We ran DFT-PBE on B1 KCl and found that its harmonic mean of the directional hole effective masses is 1.792 m0.

We ran DFT-PBEsol on Zn2SnSiO6 (R3) and found that its harmonic mean of the directional hole effective masses is 2.190 m0.

When CuCoTiO4 (Imma) is calculated with DFT-PBEsol (remark: doubtful), the harmonic mean of the directional hole effective masses is 3.670 m0.

We ran PBE+D3(BJ) on ordered ScI1.5Br1.5 (R3) and found that its harmonic mean of the directional hole effective masses is 0.686 m0, its G_VRH is 9.06 GPa, its modulus of elasticity (Hill average) is 22.30 GPa, its elastic modulus C11 is 37.59 GPa and its elastic modulus C12 is 10.25 GPa.

We ran DFT-r2SCAN on Li7TaO6 (R3) (+0.5% biaxial strain in the (0001) plane) and found that its harmonic mean of the directional hole effective masses is 1.208 m0.

We ran DFT-PBE on CsLiH4SO5 (Cm) (-1.5% biaxial strain in the (001) plane) (remark: doubtful) and found that its harmonic mean of the directional hole effective masses is 3.272 m0.

We ran DFT-PBEsol on YCuSe2 (P21/c) (+1.5% biaxial strain in the (100) plane) and found that its harmonic mean of the directional hole effective masses is 0.283 m0, its E_strained − E_unstrained is 3.524 meV atom⁻¹ and its average in-plane stress (σ_xx + σ_yy)/2 (tensile > 0) is 1.860 GPa.

When In2Ga3Al3N8 (Pm) (-0.5% biaxial strain in the (100) plane) is calculated with DFT-PBEsol (remark: doubtful), the harmonic mean of the directional hole effective masses is 0.542 m0.

We ran PW91 on CsCl-type TlCl and found that its harmonic mean of the directional hole effective masses is 0.362 m0. In experiments on TlCl (Pm-3m), the hole mass is 0.98 m_e (along perpendicular to [100], polaron mass, X point, perpendicular to 100, cyclotron resonance).

We ran LAK on an atomically thin sheet of GeSe and found that its harmonic mean of the directional hole effective masses is 1.724 m0.

We ran DFT-PBEsol on ordered In0.5Ga0.5N (Cm) (-4.5% uniaxial strain along [001], other dimensions held) and found that its harmonic mean of the directional hole effective masses is 0.229 m0, its E_strained − E_unstrained is 23.53 meV atom⁻¹ and its uniaxial tensile stress (negative in compression) is -12.51 GPa.

We ran DFT-r2SCAN on Zn3S2Se (I-4m2) (-1.5% biaxial strain in the (001) plane) and found that its harmonic mean of the directional hole effective masses is 0.366 m0, its E_strained − E_unstrained is 2.896 meV atom⁻¹ and its average in-plane stress (σ_xx + σ_yy)/2 (tensile > 0) is -1.467 GPa.

When ordered AlP0.5As0.5 (R3m) is calculated with DFT-PBE, the harmonic mean of the directional hole effective masses is 0.277 m0, the G_VRH is 43.31 GPa, the modulus of elasticity (Hill average) is 108.9 GPa, the elastic modulus C11 is 140.3 GPa and the elastic modulus C12 is 46.05 GPa.

When MgCdZn2S4 (P3m1) is calculated with DFT-PBEsol, the harmonic mean of the directional hole effective masses is 0.607 m0.

When TlSrLaWO6 (F-43m) is calculated with revPBE, the harmonic mean of the directional hole effective masses is 0.998 m0.

When In2GaAlO6 (R3) is calculated with DFT (LDA) (remark: doubtful), the harmonic mean of the directional hole effective masses is 1.769 m0.

When GeBi3SbTe7 (P3m1) is calculated with DFT (LDA) (remark: doubtful: the gap is so narrow that the bands may be inverted), the harmonic mean of the directional hole effective masses is 0.057 m0.

We ran DFT-PBEsol on huanzalaite (MgWO4) (remark: doubtful) and found that its harmonic mean of the directional hole effective masses is 2.444 m0.

We ran DFT-r2SCAN on K2NiF4-type Sr2SnO4 (I4/mmm) (+2% biaxial strain in the (001) plane, other dimensions held) and found that its harmonic mean of the directional hole effective masses is 1.422 m0, its E_strained − E_unstrained is 9.277 meV atom⁻¹ and its average in-plane stress (σ_xx + σ_yy)/2 (tensile > 0) is 5.061 GPa.

When β-quartz SiO2 (+4.5% uniaxial strain along [1-100]) is calculated with DFT-PBE (remark: doubtful), the harmonic mean of the directional hole effective masses is 2.696 m0.

We ran DFT (LDA) on Zn2HgS2Se (Cm) and found that its harmonic mean of the directional hole effective masses is 0.190 m0, its G_VRH is 27.42 GPa, its modulus of elasticity (Hill average) is 73.29 GPa, its Hill-averaged Poisson ratio is 0.337 and its polycrystalline longitudinal sound velocity is 4.252 km/s.

When BaAl2B2O7 (R32) (+1.5% biaxial strain in the (0001) plane) is calculated with revPBE+D3 (remark: doubtful), the harmonic mean of the directional hole effective masses is 4.517 m0.

We ran DFT-PBE on an atomically thin sheet of ordered In0.5Ga0.5Se (+0.75% biaxial strain in its plane) and found that its harmonic mean of the directional hole effective masses is 3.157 m0, its E_strained − E_unstrained is 0.656 meV atom⁻¹ and its mean in-plane 2D stress (positive = tensile) is 0.531 N/m.

When ordered Rb0.5Li1.5O (P-3m1) is calculated with DFT-PBE, the harmonic mean of the directional hole effective masses is 6.512 m0.